Computed values

Compound & Case & Theory & Remark & Result \\
\hline
fluorinated monoclinic HfO$_2$($\bar{1}$11) surface (18.3 F/nm²) & C atom (bonded to 3 H and C; 1.4 Å above the adsorbate-free surface's top heavy atom) of intact adsorbed ZnEt2, coverage 0.76 per nm² & HSE06 ΔSCF on r2SCAN+rVV10 geometries & its lab check passed, but had no case like this; the surface is metastable, as it has a lower form; a bond of the surface opens & E$_B$(C 1s) (adsorbate-free surface E$_{vac}$ = 0, calibrated to one experimental line) 290.29 eV \\
bare InP(110) surface & C atom (in CH3O; bonded to 3 H and O) of the adsorbed product of the step MeOH → OMe* + H* (MeOH dissociates at a bond to H), coverage 0.68 per nm² & HSE06 ΔSCF on r2SCAN+rVV10 geometries & its lab check passed, but had no case like this; the product may have lower forms & E$_B$(C 1s) (adsorbate-free surface E$_{vac}$ = 0, calibrated to one experimental line) 289.94 eV \\
(101) surface of α-cristobalite SiO$_2$ with a single-silanol density of 4.9 nm⁻² & C atom (in C5H7CuO2; bonded to H and 2 C) of the adsorbed product of the step O-H* + Cu(acac)2 → O-Cu(acac)* + Hacac, coverage 0.61 per nm² & PBEsol ΔSCF on r2SCAN+rVV10 geometries & its lab check passed, but had no case like this; the product may have lower forms & E$_B$(C 1s) (adsorbate-free surface E$_{vac}$ = 0, calibrated to one experimental line) 290.27 eV \\
hydroxylated wurtzite ZnO(10$\bar{1}$0) with 3.0 on-top OH, 3.0 μ-OH and 3.0 H$_2$O per square nanometre & C atom (in C5H7O2; bonded to H and 2 C) of reacted acetylacetone (enol) (split into C5H7O2 (on Zn) and H (on O)), coverage 0.75 per nm² & r2SCAN ΔSCF on r2SCAN+rVV10 geometries & other products may be lower & E$_B$(C 1s) (adsorbate-free surface E$_{vac}$ = 0, calibrated to one experimental line) 288.91 eV \\
bare 4H-SiC(11-20) & C atom (in C2H5; bonded to 3 H and C) of reacted ZnEt2 (split into C2H5Zn (on C and Si) and C2H5 (on Si)), coverage 0.93 per nm² & r2SCAN ΔSCF on r2SCAN+rVV10 geometries & its lab check passed, but had no case like this; other products may be lower & E$_B$(C 1s) (adsorbate-free surface E$_{vac}$ = 0, calibrated to one experimental line) 290.25 eV; ΔE$_B$(C 1s) relative to the substrate line 2.44 eV; C 1s BE shift from the substrate line (initial-state part only) 0.80 eV; core-hole screening contribution to the C 1s BE shift relative to the substrate signal 1.64 eV \\
bare Ru(0001) slab & C atom (bonded to H, 2 C and Ru, and to Ru of the surface) of intact adsorbed RuCp2, coverage 0.99 per nm² & r2SCAN ΔSCF on r2SCAN+rVV10 geometries & its lab check passed, but had no case like this; partly dissociated, with a bond stretched by over 18% & C 1s core-level binding energy relative to E$_F$ (calibrated against one experimental peak) 284.26 eV \\
bare Ta(110) slab & C atom (in C3H9Si; bonded to 3 H and Si) of the adsorbed product of the step SiHMe3 → SiMe3* + H*, coverage 0.81 per nm² & r2SCAN ΔSCF on r2SCAN+rVV10 geometries & its lab check passed, but had no case like this; the product may have lower forms & C 1s core-level binding energy relative to E$_F$ (calibrated against one experimental peak) 283.82 eV \\
hydroxylated anatase TiO2(001), with 4.7 terminal OH per nm² & C atom (bonded to H, 2 C and Hf; one of 5 alike) of intact adsorbed HfCp(NMe2)3, coverage 0.78 per nm² & r2SCAN ΔSCF on r2SCAN+rVV10 geometries & its lab check passed, but had no case like this; the real surface's full reconstruction is left out; at best metastable, as a reacted form is lower & E$_B$(C 1s) (adsorbate-free surface E$_{vac}$ = 0, calibrated to one experimental line) 290.21 eV \\
a-SiO$_2$ on a-InGaZnO$_4$ & added C atom (bonded to 2 O at 1.25 to 1.27 Å and 1 In at 2.23 Å; 4.1 Å into the amorphous InGaZnO4 from the interface) at C on O's site with added H (charge +5; 5.2 Å into the amorphous InGaZnO4 from the interface) in a stack & HSE06 ΔSCF & atoms' shifts narrowly missed their lab check; one small model of the interface; includes a wider rearrangement of the stack; an unsure alignment; atoms move off their sites & C 1s core-level binding energy referenced to the a-InGaZnO$_4$ VBM (calibrated against one experimental line) 285.81 eV \\
clean Ge(100)-p(2×2) with buckled dimers & C atom (in C5H5; bonded to H and 2 C, and to Ge of the surface) of the adsorbed product of the step MgCp2 → Mg(C5H5)* + C5H5*, coverage 0.78 per nm² & HSE06 ΔSCF on r2SCAN+rVV10 geometries & its lab check passed, but had no case like this; the product may have lower forms & E$_B$(C 1s) (adsorbate-free surface E$_{vac}$ = 0, calibrated to one experimental line) 289.41 eV \\
bare diamond(100), with symmetric dimers (2×1) & C atom (in C4H12NSi; bonded to 3 H and N; one of 2 alike) of reacted SiMe3(NMe2) (split into C4H12NSi (on C) and CH3 (on C)), coverage 0.99 per nm² & HSE06 ΔSCF on r2SCAN+rVV10 geometries & its lab check passed, but had no case like this; other products may be lower & E$_B$(C 1s) (adsorbate-free surface E$_{vac}$ = 0, calibrated to one experimental line) 290.96 eV; ΔE$_B$(C 1s) relative to the substrate line -0.04 eV \\
H-terminated Si(100)-(2×1) (one H per dimer atom) & C atom (in C5H7CuO2; bonded to O and 2 C; one of 2 alike) of the adsorbed product of the step Si-H* + Cu(acac)2 → Si-Cu(acac)* + Hacac, coverage 0.85 per nm² & HSE06 ΔSCF on r2SCAN+rVV10 geometries & its lab check passed, but had no case like this; the product may have lower forms; less sure, as electrons probably drifted into a level that the hole pulls down & E$_B$(C 1s) (adsorbate-free surface E$_{vac}$ = 0, calibrated to one experimental line) 291.26 eV \\
fluorinated m-ZrO$_2$(001) with 7.5 bridging F/nm² & C atom (in C3H9Si; bonded to 3 H and Si; C-Si 1.86 Å; one of 2 alike) of reacted SiMe3Cl (split into C3H9Si (on O) and Cl (on Zr)), coverage 0.93 per nm² & r2SCAN ΔSCF on r2SCAN+rVV10 geometries & its lab check passed, but had no case like this; other products may be lower & E$_B$(C 1s) (adsorbate-free surface E$_{vac}$ = 0, calibrated to one experimental line) 289.17 eV \\
bare Pt(111) slab & C atom (in C2H5; bonded to 2 H and C, and to Pt of the surface; one of 2 alike) of reacted AlEt3 (split into C2H5Al (on Pt) and 2 × C2H5 (on Pt)), coverage 0.94 per nm² & RPBE ΔSCF on r2SCAN+rVV10 geometries & its lab check passed, but had no case like this; other products may be lower & C 1s core-level binding energy relative to E$_F$ (calibrated against one experimental peak) 283.31 eV \\
O-covered Ir(111) (0.25 ML, fcc sites, 2×2) & C atom (bonded to 3 H and C; one of 3 alike) of intact adsorbed tBuOH, coverage 0.98 per nm² & PBEsol ΔSCF on r2SCAN+rVV10 geometries & its lab check passed, but had no case like this; the hole is probably overscreened in this small cell & C 1s core-level binding energy relative to E$_F$ (calibrated against one experimental peak) 284.40 eV \\
bare Co(0001) slab & C atom (bonded to H and 2 C, and to Co of the surface; one of 2 alike) of intact adsorbed RuCp2, coverage 1.19 per nm² & RPBE ΔSCF on r2SCAN+rVV10 geometries & its lab check passed, but had no case like this; partly dissociated, with a bond stretched by over 18%; at best metastable, as a reacted form is lower & C 1s core-level binding energy relative to E$_F$ (calibrated against one experimental peak) 283.87 eV \\
hydroxylated α-Al$_2$O$_3$(0001) surface with 15.3 bridging OH groups per nm² & C atom (in a molecule with no bond to the surface; bonded to H, 2 C and Co; one of 5 alike) of intact adsorbed CoCp(CO)2, coverage 0.73 per nm² & HSE06 ΔSCF on r2SCAN+rVV10 geometries & its lab check passed, but had no case like this & E$_B$(C 1s) (adsorbate-free surface E$_{vac}$ = 0, calibrated to one experimental line) 289.98 eV \\
bare β-Ga2O3(010) & C atom (bonded to 3 H and Si; one of 3 alike) of intact adsorbed SiMe3(NMe2), coverage 0.73 per nm² & HSE06 ΔSCF on r2SCAN+rVV10 geometries & its lab check passed, but had no case like this; the surface is metastable, as it has a lower form & E$_B$(C 1s) (adsorbate-free surface E$_{vac}$ = 0, calibrated to one experimental line) 290.13 eV \\
bare W(110) slab & C atom (bonded to H, 2 C and Mo, and to W of the surface; C-C 1.45 to 1.53 Å, C-Mo 2.32 Å, C-surface W 2.33 Å) of intact adsorbed Mo(C6H6)2, coverage 0.88 per nm² & PBEsol ΔSCF on r2SCAN+rVV10 geometries & its lab check passed, but had no case like this; partly dissociated, with a bond stretched by over 18% & C 1s core-level binding energy relative to E$_F$ (calibrated against one experimental peak) 284.44 eV \\
Ta$_2$O$_5$ (amorphous, 4.7 surface OH per nm²) & C atom (in C7H12HfNO; bonded to H, 2 C and Hf; one of 5 alike) of the adsorbed product of the step O-Hf(C5H5)(NMe2)2* + H2O → O-Hf(C5H5)(NMe2)(OH)* + HNMe2 (earlier: HfCp(NMe2)3 binds at O-H and loses NMe2 as HNMe2), coverage 0.79 per nm² & r2SCAN ΔSCF on r2SCAN+rVV10 geometries & its lab check passed, but had no case like this; one small patch, and a learned potential made the glass; the surface is metastable, as it has a lower form; the product may have lower forms & E$_B$(C 1s) (adsorbate-free surface E$_{vac}$ = 0, calibrated to one experimental line) 289.45 eV \\
(0001) surface of β-Si$_3$N$_4$ with NH$_2$ and NH coverages of 6.0 and 6.0 nm⁻² & C atom (in C5H4F3O2, which has no bond to the surface; bonded to H and 2 C) of reacted trifluoroacetylacetone (enol) (split into C5H4F3O2 (with no bond to the surface) and H (on N)), coverage 0.67 per nm² & HSE06 ΔSCF on r2SCAN+rVV10 geometries & its lab check passed, but had no case like this; other products may be lower & E$_B$(C 1s) (adsorbate-free surface E$_{vac}$ = 0, calibrated to one experimental line) 288.05 eV \\
bare Cu(111) slab & C atom (bonded to 3 H and N; one of 4 alike) of intact adsorbed Mo(NtBu)2(NMe2)2, coverage 0.67 per nm² & RPBE ΔSCF on r2SCAN+rVV10 geometries & its lab check passed, but had no case like this & C 1s core-level binding energy relative to E$_F$ (calibrated against one experimental peak) 285.50 eV \\
bare GaN(10$\bar{1}$0) surface & C atom (in C2H5; bonded to 3 H and C; 2.7 Å above the adsorbate-free surface's top heavy atom) of reacted AlEt3 (split into C2H5Al (on Ga and N) and 2 × C2H5 (on Ga)), coverage 1.01 per nm² & PBEsol ΔSCF on r2SCAN+rVV10 geometries & its lab check passed, but had no case like this; other products may be lower & E$_B$(C 1s) (adsorbate-free surface E$_{vac}$ = 0, calibrated to one experimental line) 289.29 eV \\
bare InAs(110) surface & C atom (in C2H6N; bonded to 3 H and N; one of 2 alike) of the adsorbed product of the step SiMe3(NMe2) → SiMe3* + NMe2*, coverage 0.64 per nm² & r2SCAN ΔSCF on r2SCAN+rVV10 geometries & its lab check passed, but had no case like this; the product may have lower forms & E$_B$(C 1s) (adsorbate-free surface E$_{vac}$ = 0, calibrated to one experimental line) 289.51 eV \\
bare MgO(100) surface & C atom (bonded to 3 H and N; one of 8 alike) of intact adsorbed Sn(NMe2)4, coverage 0.71 per nm² & PBEsol ΔSCF on r2SCAN+rVV10 geometries & its lab check passed, but had no case like this & E$_B$(C 1s) (adsorbate-free surface E$_{vac}$ = 0, calibrated to one experimental line) 290.14 eV \\
bare TiN(100) & C atom (in C6H14N; bonded to 3 H and C; one of 4 alike) of the adsorbed product of the step SiH3* → SiH2* + H* (earlier: SiH3(NiPr2) dissociates at its bond to NiPr2), coverage 0.86 per nm² & PBEsol ΔSCF on r2SCAN+rVV10 geometries & its lab check passed, but had no case like this; the product may have lower forms; the hole is probably overscreened in this small cell & C 1s core-level binding energy relative to E$_F$ (calibrated against one experimental peak) 285.38 eV \\
Mo(110) slab with a p(2×1) array of O adatoms in threefold-coordinated hollows (½ monolayer) & C atom (bonded to 2 H, N and C; one of 4 alike) of intact adsorbed Hf(NEtMe)4, coverage 0.55 per nm² & RPBE ΔSCF on r2SCAN+rVV10 geometries & its lab check passed, but had no case like this; at best metastable, as a reacted form is lower & C 1s core-level binding energy relative to E$_F$ (calibrated against one experimental peak) 284.87 eV \\
bare CoSi2(111), ending in a Si-Co-Si trilayer & C atom (bonded to 3 H and C; one of 3 alike) of intact adsorbed tBuOH, coverage 0.91 per nm² & RPBE ΔSCF on r2SCAN+rVV10 geometries & its lab check passed, but had no case like this; the hole is probably overscreened in this small cell & C 1s core-level binding energy relative to E$_F$ (calibrated against one experimental peak) 285.18 eV \\
bare Al(111) & C atom (in CO; bonded to O, and to Al of the surface) of the adsorbed product of the step CoCp(CO)2 → Co(C5H5)(CO)* + CO*, coverage 0.91 per nm² & RPBE ΔSCF on r2SCAN+rVV10 geometries & its lab check passed, but had no case like this; the product may have lower forms & C 1s core-level binding energy relative to E$_F$ (calibrated against one experimental peak) 285.53 eV \\
chlorine-passivated Si$_{0.5}$Ge$_{0.5}$(100)-2×1 surface (one Cl on each dimer atom) & C atom (in CH3; bonded to 3 H, and to Ge of the surface) of reacted GaMe3 (split into C2H6ClGa (with Cl from the slab, on Cl) and CH3 (on Ge)), coverage 0.82 per nm² & HSE06 ΔSCF on r2SCAN+rVV10 geometries & its lab check passed, but had no case like this; one random arrangement of the alloy; other products may be lower & E$_B$(C 1s) (adsorbate-free surface E$_{vac}$ = 0, calibrated to one experimental line) 289.44 eV \\
bare Rh(111) slab & C atom (in C2H6N; bonded to 3 H and N; one of 2 alike) of the adsorbed product of the step SiMe3(NMe2) → SiMe3* + NMe2*, coverage 1.01 per nm² & PBEsol ΔSCF on r2SCAN+rVV10 geometries & its lab check passed, but had no case like this; the product may have lower forms & C 1s core-level binding energy relative to E$_F$ (calibrated against one experimental peak) 284.97 eV \\
amorphous InGaZnO4 with 6.9 OH per nm² & C atom (in C6H15O3Ti; bonded to 3 H and C; one of 4 alike) of the adsorbed product of the step O-Ti(OiPr)3* + H2O → O-Ti(OH)(OiPr)2* + iPrOH (earlier: Ti(OiPr)4 binds at O-H and loses OiPr as iPrOH), coverage 0.86 per nm² & PBEsol ΔSCF on r2SCAN+rVV10 geometries & its lab check passed, but had no case like this; one small patch, and a learned potential made the glass; the surface is metastable, as it has a lower form; the product may have lower forms & E$_B$(C 1s) (adsorbate-free surface E$_{vac}$ = 0, calibrated to one experimental line) 289.73 eV \\